With HSE06 on r2SCAN geometries, we obtain for an O atom (bonded to 1 In, 1 Ga and 1 Zn; 2.84 Å from the defect) at an O vacancy (charge 0; the missing O was bonded to 3 In and 1 Zn; nearest metals In at 1.7 Å, Zn at 1.7 Å, In at 2.3 Å, In at 2.6 Å and Ga at 3.6 Å) in amorphous InGaZnO4 (remark: such values missed their lab check; a learned potential made the glass) a ¹⁷O C_Q of 5.33 MHz.